BaSr3Mn2Ti2O12 [P-4m2]; r2SCAN; ρ 5.71 g/cm3; energy above the convex hull of competing phases 22 meV atom⁻¹; cohesive energy per atom 5.89 eV per atom
cubic NaTaO3; HSE06; calculated smallest direct gap 4.55 eV [observed: NaTaO3 (perovskite, Pnma): band gap 4.0 eV (powder, solid-state synthesis at 850 °C)]